the orthorhombic MoNb<sub>3</sub>CN<sub>2</sub> (100) surface (Immm) (6.5 Å thick film) was studied in WC, where its electron work function equals 3.2 eV.